Computed values

With PET-OMat-S (machine-learned potential), we obtain for CrTiCa2O6 (P4/mmm) an arithmetic mean of the Voigt and Reuss shear moduli of 69.35 GPa, a VRH-averaged elastic modulus E of 183.5 GPa, a C11 of 292.2 GPa, a C12 of 104.9 GPa, a C13 of 119.1 GPa and a C33 of 282.9 GPa.

With GGA-PBEsol, we obtain for IrO2 (P42/mnm) a mean density of states in a window of roughly ±0.2 eV centred on E_F of 0.468 states/eV per atom, an arithmetic mean of the Voigt and Reuss shear moduli of 104.7 GPa, a VRH-averaged elastic modulus E of 281.2 GPa, a C11 of 334.4 GPa, a C12 of 280.6 GPa and a C13 of 217.1 GPa.